Formula  Space group  Case  Theory  Remark  Result
Sc3SnCN  P-3m1  -  hybrid DFT (HSE06)  doubtful  electronic DOS in a window of about ±0.4 eV centered on the Fermi energy 0.292 states/eV per atom
orthorhombic TaVPt4Ni2  C222  -  r2SCAN+rVV10  -  electronic DOS in a window of about ±0.4 eV centered on the Fermi energy 0.674 states/eV per atom; spin polarization near the Fermi level 30.60 %; largest atomic spin magnetic moment 1.211 Bohr magnetons
orthorhombic MgTi4N5  Immm  (010) surface, 6.3-Å-thick slab  EV93  -  theoretical energy gap 0.00 eV
monoclinic ordered Sb2Se0.5Te2.5  P2/m  -  vdW-DF-C09  -  mean atomic volume 31.1 Å³ per atom
Sn2Si7C  R3m  (11-20) surface, 7.7 Å film  DFT (PBEsol)  -  surface energy σ 1.24 J/m²
trigonal V4Au2CN  P-3m1  -  DFT (PBEsol)  -  ΔHf -0.63 eV atom⁻¹
monoclinic GeBi4S7  Cm  S_i×, 36-atom simulation cell  r2SCAN+rVV10  -  maximum displacement of a host atom from its unrelaxed position 0.694 angstrom
orthorhombic SrPdNiAl5  Imm2  -  DFT (PBEsol)  -  ΔHf -0.56 eV atom⁻¹
La5YC3Se3  Cm  -  PET-OMat-S (machine-learned potential)  -  ΔHf -1.05 eV atom⁻¹
tetragonal Pt3Pd2  I4/mmm  (110) surface, 3.9-Å-thick slab  DFT (PBEsol)  -  vacuum work function 5.62 eV
hexagonal Ti6GaSi  P-6m2  -  optB88-vdW  -  electronic DOS in a window of about ±0.4 eV centered on the Fermi energy 1.028 states/eV per atom
trigonal WCuAl  P3112  -  PET-MAD-S 1.6 (machine-learned potential)  -  mean atomic volume 14.1 Å³ per atom
triclinic Y3PtGa3  P-1  Pt_Ga× (next to 1 Ga and 3 Pt), 28-atom simulation cell  DFT (r2SCAN)  -  electronic DOS in a window of about ±0.4 eV centered on the Fermi energy 0.602 states/eV per atom
tetragonal Ti3Mo2Pt  P4/mmm  -  OFR2  -  electronic DOS in a window of about ±0.4 eV centered on the Fermi energy 0.992 states/eV per atom
MgLaPd4In2  R-3m  Cd substituting for Mg, 1 in 4  hybrid DFT (HSE06)  -  electronic DOS in a window of about ±0.4 eV centered on the Fermi energy 0.402 states/eV per atom
Y3Si  -  slab model of the (010) surface, approximately 14 Å thick, with Lu on the outermost Y sites  BEEF-vdW  -  theoretical energy gap 0.00 eV
trigonal Rh7Co2  P-31m  -  DFT (r2SCAN)  not the ground state  net magnetization 0.85 μB per atom
monoclinic MgZn2Te3  P21  Sb_Mg, 1 of 4 replaced  hybrid DFT (HSE06)  -  theoretical E_LUMO − E_HOMO 0.000 eV
orthorhombic CdHg2STe2  Imm2  (100) surface, 4.5-Å-thick slab  HISS+SOC  -  theoretical energy gap 1.88 eV
monoclinic Mg3Se2Te  Cc  -  DFT (PBEsol)  -  B0 43 GPa
tetragonal LaYBi  P4/nmm  V_La×, 24-atom simulation cell  vdW-DF3-opt1  -  electronic DOS in a window of about ±0.4 eV centered on the Fermi energy 1.180 states/eV per atom
GaGe2Bi  -  (110) film, about 8 Å thick, with Sn for the outermost Bi  DFT (r2SCAN)  -  vacuum work function 4.50 eV
rhombohedral Sc8As3Te4S  R-3m  Te_As×, 32-atom supercell, elemental reference states  DFT (PBEsol)  -  ΔEf 0.82 eV
orthorhombic SiO2  Pmma  N_O (site 2 of 4), 1 of 24 replaced  DFT (PBEsol)  -  substitutional energy 5.36 eV